crystal; space group; case; method; remark; average electron effective mass [m0]; observed
BaMg2P2; P-3m1; +2.25% biaxial strain in the (0001) plane; DFT (r2SCAN); -; 0.40; -
β-quartz SiO2; -; -; DFT (r2SCAN); -; 0.52; SiO2 (amorphous): electron mass = 0.5 m_e (film, tunnelling effective mass, thermally grown thin oxide, Fowler-Nordheim tunnelling)
monoclinic AlIn2Ga3N6; Cm; -; GLLB-SC; -; 0.16; -
In5Al2N7; C2; -0.8% biaxial strain in the (001) plane; DFT (PBEsol); -; 0.08; -
2H-WSe2; P63/mmc; -1% biaxial strain in the (0001) plane; PBE+D3(BJ); -; 0.42; -
PtTe2; -; freestanding sheet, +2.25% uniaxial strain along a shortest lattice vector, other dimensions held; DFT (PBE); doubtful; 0.21; -
pyrite-type HAlO2; -; -; DFT-LDA; -; 0.38; -
monoclinic ordered InP0.75As0.25; Cm; -; DFT (PBEsol); doubtful: the gap is so narrow that the bands may be inverted; 0.03; -
Ge8S3Se4Te; Pm; +3% shear strain between [001] and [010]; rev-vdW-DF2; -; 0.24; -
tetragonal ordered Ge0.2Si0.8C; I-4m2; -; GFN1-xTB (tight binding); -; 0.42; -
monoclinic ordered Ga0.5Al1.5O3; Cm; -; DFT (PBE); -; 0.35; -
orthorhombic ordered Ga0.75Al0.25As; Pmm2; -2% biaxial strain in the (100) plane; DFT (PBE); -; 0.05; -
21R-SiC; R3m; -0.75% uniaxial strain along [0001]; DFT (PBEsol); -; 0.44; unstrained SiC (α, P63mc): electron mass = 0.6 m_e (averaged effective mass)
trigonal ZrSn3Se8; P-3m1; +1.5% biaxial strain in the (0001) plane, other dimensions held; rVV10; doubtful: the gap is so narrow that the bands may be inverted; 0.38; -
monoclinic ordered MoS1.25Se0.25Te0.5; Cm; -; PBE+rVV10L; -; 0.68; -
rhombohedral ordered AlIn0.5Ga0.5Se3; R3; -; DFT-LDA; doubtful: the gap is so narrow that the bands may be inverted; 0.05; -